Computed values

crystal & space group & method & computed band-gap energy [eV] \\
\hline
Rb2MoI5Br & Fmm2 & r²SCAN+U+rVV10 & 0.09 \\
Hf$_{2}$TiSe$_{4}$ & C2/m & hybrid DFT (HSE06) & 0.00 \\